First-principles data

rev-vdW-DF2 with spin-orbit coupling run on 6-layer stack of H-MoTe2 in AbA BcB CaC AbA BcB CaC stacking, site letters run upward through the stack, cations lowercase and anions uppercase (remark: not checked against measurements) finished: V_2 − V_1 (mean electrostatic potential at each layer's atoms, layers numbered from the bottom) = -49.6 mV, V_3 − V_2 (mean electrostatic potential at each layer's atoms, layers numbered from the bottom) = -59.5 mV, V_4 − V_3 (mean electrostatic potential at each layer's atoms, layers numbered from the bottom) = -59.4 mV, V_5 − V_4 (mean electrostatic potential at each layer's atoms, layers numbered from the bottom) = -59.5 mV, V_6 − V_5 (mean electrostatic potential at each layer's atoms, layers numbered from the bottom) = -65.4 mV
r²SCAN run on amorphous InGaZnO_x (In/Ga/Zn molar ratio 1/1/2), Ga atom (neighbours O at 1.89, 1.94, 1.94, 1.95 and 2.13 Å; nearest metal Zn at 2.80 Å; 1.7 Å from the defect) at an O vacancy (charge +2; the missing O was bonded to 2 Ga and 1 Zn; nearest metals Ga at 1.7 Å, Zn at 1.9 Å, Ga at 1.9 Å, Zn at 3.3 Å and In at 3.3 Å) (remark: such values missed their lab check; a learned potential made the glass; the structure isn't a minimum in HSE06; includes a lasting rearrangement of the glass) finished: C_Q(⁷¹Ga) = 24.8 MHz, EFG tensor asymmetry = 0.37
ωB97X-D3(BJ) run on gaseous BCl3(py)⁺, doublet, cation of: trichloro(pyridine)boron finished: shortest B–Cl bond length (central atom to ligand) = 1.755 angstrom, longest centre–ligand distance r_max(B–Cl) = 1.889 angstrom, r(B-N) = 1.558 angstrom, smallest ∠(Cl–B–Cl) = 84 degrees, largest ∠Cl–B–Cl = 115 degrees, smallest Cl–B–N bond angle = 111 degrees
PBE0-D3(BJ)//ωB97X-D3(BJ) run on the gas-phase dissociative electron attachment e⁻ + ZrF4(NMe3) → ZrF3(NMe3) + F⁻ (remark: not checked against measurements) finished: 0 K thermochemical threshold energy = 3.39 eV
B2GP-PLYP-D3(BJ)//ωB97X-D3(BJ) run on gas-phase dissociative ionization e⁻ + Ru(acac)(cod) → Ru(acac) + cod⁺ + 2 e⁻, acac: acetylacetonato, cod: 1,5-cyclooctadiene (remark: not checked against measurements; a ground state's spin is unsure) finished: 0 K thermochemical threshold energy = 12.75 eV
r2SCAN+rVV10 run on bare non-crystalline Al2O3, S atom (bonded to 2 H, and to Al of the surface; donating an H bond to O) of intact adsorbed H2S, coverage = 0.90/nm2 (remark: one small patch, and a learned potential made the glass; at best metastable, as a reacted form is lower) finished: minimum S–H bond length = 1.35 angstrom, longest S–H bond length = 1.36 angstrom, bond length between adsorbate S and surface Al = 2.48 angstrom, H···O hydrogen-bond length (as donor) = 2.24 angstrom, height above the topmost non-hydrogen atom of the adsorbate-free surface = 1.8 angstrom
r2SCAN on r2SCAN+rVV10 geometries run on pristine ruthenium (0001) substrate, surface Ru atom (bonded to H and 9 Ru, and to Si of the adsorbate; 0.1 Å above the adsorbate-free surface's top heavy atom; one of 3 alike) beside reacted SiH3Cl (split into ClSi (on Ru) and 3 × H (on Ru)), coverage = 0.99/nm2 (remark: other products may be lower) finished: Q_Bader of Ru (ground state) = -0.18 e, Bader charge on core-ionised Ru, counting the hole's positive charge = -0.46 e, range (max − min) of Ru 3d5/2 shifts over like atoms in the initial-state approximation = 0.06 eV
r2SCAN with semicore states run on amorphous InGaZnO_x (In/Ga/Zn molar ratio 3/1/2), Ga atom (bonded to 6 O at 1.94 to 2.15 Å), undefected host, quenched structure no. 2 (remark: such values missed their lab check; a learned potential made the glass) finished: C_Q(⁷¹Ga) = 20.0 MHz
PBE0-D3(BJ)/SMD//B3LYP-D4 run on wet-etch reaction in which aqueous F⁻ breaks the Si-Si bond of silicon modeled as a SiH2(OH)-SiF3 cluster, extra explicit waters: 3, etchant: 1 M, mechanism: associative (remark: this method missed its lab check) finished: Gibbs energy of the fourth transition state relative to the separated reactants (Si-O forms and H transfer, 25 °C) = 15.4 kJ/mol, Gibbs free energy change from the separated reactants to the product complex at 25 °C = -55.6 kJ/mol
ωB97M-V//r2SCAN+rVV10 run on amorphous SiO2 surface with an OH density of 4.1 nm⁻², bis(2,4-dimethylpentadienyl)ruthenium adsorbed, cell footprint 1.45 nm² (remark: not checked against measurements; one patch of a glass that a learned potential made; the slab has a lower form) finished: ΔE_ads for the molecularly adsorbed state (negative = stable) = -1.39 eV
ωB97X-D3(BJ) run on bimolecular oxidative-addition reaction between RhCl(PF3)2(g) and NH3(g) producing RhH(NH2)Cl(PF3)2(g) finished: separation in the product of the nitrogen and hydrogen atoms whose bond was cleaved = 2.94 angstrom, Mayer bond order of the broken N-H bond in the product = 0.05, r(Rh–N) for the bond formed in the product = 1.93 angstrom, Mayer bond order of the new Rh-N bond in the product = 1.02, r(Rh–H) for the bond formed in the product = 1.52 angstrom, Mayer bond order of the new Rh-H bond in the product = 0.89
r2SCAN on r2SCAN+rVV10 geometries run on amorphous HfSiO4, reaction Hf-O + NH3 → Hf-NH2 + H-O of one molecule with one Hf-O bond, at one 2.16 Å bond picked as typical, with the attacked Hf bonded to 7 O, and the leaving O to 3 Hf at angles of 90° and 147° to the bond (remark: barely checked against measurements; a learned potential made the glass; other bonds change too; probably about 0.2 eV too low, to judge by coupled cluster on molecules; the search is unsure in glasses with a metal; the attacked bond doesn't fully break) finished: energy of the activated complex relative to the free gas and the bare glass = 1.50 eV
PBEsol + Boltzmann transport with a constant mean free path run on VRh3 (space group Pm-3m), r2SCAN structure (remark: the same calculation in r2SCAN missed its lab check) finished: 295 K Hall concentration (unsigned, from the mean Hall coefficient) = 7.38 ×10²² cm⁻³, Hall-effect mobility at 295 K per nm of carrier mean free path = 0.926 cm2/V·s
ωB97M-V//r2SCAN+rVV10 run on a-Si3N4 slab terminated by NH2 (4.3 nm⁻²) and NH (4.3 nm⁻²), reaction N-H* + Ru(EtCp)(dmpd) → N-Ru(EtCp)* + Hdmpd (Ru(EtCp)(dmpd) = (2,4-dimethylpentadienyl)(ethylcyclopentadienyl)ruthenium), cell footprint 1.16 nm² (remark: not checked against measurements; its edge-sharing tetrahedra may be unusually reactive; one patch of a glass that a learned potential made; the slab has a lower form) finished: energy of the adsorbed products relative to the separated reactants = -0.25 eV, reaction energy between isolated reactants and isolated products = 1.54 eV, product desorption energy = 1.79 eV
RPBE//r2SCAN+rVV10 run on 2×1-reconstructed clean Ge(001), reaction P (adatom) + Ge (top layer) → P (top layer) + Ge (adatom) (an adatom's exchange into the top layer), cell cross-section 2.56 nm² parallel to the surface (remark: not checked against measurements) finished: net energy change on reaction, ΔE = -0.26 eV
HISS run on one N atom replacing one O atom in a-InGaZnO4, nearest neighbors of the original O atom: Ga (1.90 Å), Zn (2.13 Å), In (2.18 Å), In (2.25 Å) (remark: a learned potential made the glass; not checked against measurements, and a related check on crystals missed; one site in one model) finished: reaction energy E_r for occupying the vacant O site from ½N2 (charge state going from 0 to -1, electron chemical potential at the CBM, negative if downhill) = -0.61 eV, reaction energy E_r for occupying the vacant O site from ½N2 (charge state going from +2 to -1, electron chemical potential at the CBM, negative if downhill) = -1.26 eV
PBEsol on r2SCAN+rVV10 geometries run on self-supporting (100)-cut sheet of tetragonal anatase (I41/amd) TiO2 made up of 8 layers of cations, 2×1 lateral supercell (A = 72 Å²), top and bottom surfaces each carrying 4 HF (remark: not checked against measurements; sensitive to the arrangement of H) finished: magnitude of the vacuum-level offset between the two faces = 0.00 eV
HSE run on substitutional W at the S site in a freestanding 2H-WS2 monolayer under a compressive biaxial strain of 2% (remark: the same atoms are lower as another defect; not checked against measurements) finished: E^f[X⁰] with bcc W and α-S as reference states = 6.66 eV, neutral-state formation energy at the W-rich chemical potential limit = 5.31 eV, neutral-state formation energy at the S-rich chemical potential limit = 9.36 eV
LAK on r2SCAN geometries run on amorphous InZnO_x (In/Zn = 1/3), O atom (bonded to 2 In and 2 Zn; 3.29 Å from the defect) at interstitial H (charge -1; as a hydroxyl; nearest metals Zn at 2.4 Å, Zn at 2.5 Å, Zn at 2.6 Å, Zn at 2.6 Å and Zn at 2.7 Å) (remark: such values missed their lab check; a learned potential made the glass; it may ionize in a larger cell; metals trap two of the electrons, and in HSE06 such forms are almost never as stable as charge +1) finished: nuclear quadrupole coupling constant C_Q of ¹⁷O = -2.45 MHz
r2SCAN + SOC + Boltzmann transport with a constant mean free path run on tetragonal Al3Y5C4 (space group P4/mbm), r²SCAN geometry (remark: not checked against measurements) finished: transverse orbital magnetoresistance Δρ/ρ at Bλ = 100 T nm (averaged over three axes) = 2.4 %, transverse orbital magnetoresistance Δρ/ρ at Bλ = 1000 T nm (averaged over three axes) = 45 %, ordinary (orbital) longitudinal magnetoresistance averaged over three axes at a field–mean-free-path product of 100 T nm = 0.41 %, ordinary (orbital) longitudinal magnetoresistance averaged over three axes at a field–mean-free-path product of 1000 T nm = 6.4 %
HISS run on O vacancy with added 2 H near the interface of amorphous SiO2 on amorphous InGaZnO4 (model 2), 0.4 angstroms inside the SiO2 (amorphous) from interface 1 (remark: one site in one model; the passivant doesn't stay bonded at the defect; includes a wider rearrangement of the stack; an unsure charge correction; its depth differs with its charge; the same calculation in HSE06 missed its lab check) finished: +4/+2 CTL referenced to the VBM of amorphous InGaZnO4 = 2.34 eV
r2SCAN+rVV10 run on polar orthorhombic (Pca21) ZrO2 with Ba on 3.12% of the cation sites and compensating vacancies on 1.56% of the O sites, clamped to the polar phase's (001) plane at +1% biaxial strain, in its own lowest orientation, one quasi-random Zr31BaO63 cell finished: cell volume normalised by the number of cation sites = 34.45 Å3, mean biaxial stress (tension positive) = 1.8 GPa
ωB97X-D3(BJ) run on gaseous InH2(OH)⁻, doublet, anion of: dihydrido(hydroxo)indium finished: In partial atomic charge (Hirshfeld) = -0.09 e, minimum Hirshfeld atomic charge among terminal H atoms on the central In = -0.24 e, highest Hirshfeld (stockholder) charge on a single-atom hydrogen ligand of the indium center = -0.22 e, total Hirshfeld charge on the hydroxido ligand = -0.45 e, Hirshfeld spin density on In = 0.78, lowest integrated spin density of one terminal H on the central In (Hirshfeld partitioning) = 0.07
HSE run on N vacancy near the Si3N4/polar-GaN interfaces, 1.5 Å inside the a-Si3N4 layer, measured from interface 1 with the Ga-face (0001) of GaN, site bonded to 1 Ga atoms and 2 Si atoms (remark: one site in one model; a metastable level; the defect moves or rebonds away from this site; this method missed its lab check; includes rebonding) finished: E_T,vert(0→-1) − E_V(GaN) = 3.73 eV, reorganization energy in the final charge state, q = 0 → -1 = 1.69 eV, E_T,vert(-1→0) − E_V(GaN) = 0.49 eV, reorganization energy in the final charge state, q = -1 → 0 = 1.54 eV, ΔQ (0/-1) = 4.7 amu^½ Å